First-principles data

rev-vdW-DF2 gives the band of the O-H stretch of hydrogen-bonded OH bonded to Si (the 3rd highest in wavenumber of 3 such; one mode per cell) at the reacting site before the step O-H* + (O)2Hf(NEtMe)2* → (O)3Hf(NEtMe)* + HNEtMe (earlier: Hf(NEtMe)4 binds at O-H and loses NEtMe as HNEtMe, then the grafted group loses NEtMe as HNEtMe to another O-H) on amorphous SiO2 with 4.1 OH per nm² (1.5 nm² cell) (remark: one small patch, and a learned potential made the glass) a ⟨d⟩ of the stretching bonds of 0.992 Å.